[r2SCAN] V5Mo (C2/m): average QTAIM atomic volume of V = 12.6 Å3, average QTAIM atomic volume of Mo = 19.5 Å3
[r2SCAN] InPd12Zr3 (P4/mmm): average QTAIM atomic volume of Zr = 12.4 Å3, average QTAIM atomic volume of Pd = 17.0 Å3, average QTAIM atomic volume of In = 14.9 Å3
[r2SCAN] Rb3OsH7 (Fmm2): average QTAIM atomic volume of Rb = 27.6 Å3, average QTAIM atomic volume of Os = 19.6 Å3, average QTAIM atomic volume of H = 9.6 Å3
[r2SCAN] PSnSr4 (P4/mmm): average QTAIM atomic volume of Sr = 24.5 Å3, average QTAIM atomic volume of Sn = 72.5 Å3, average QTAIM atomic volume of P = 52.0 Å3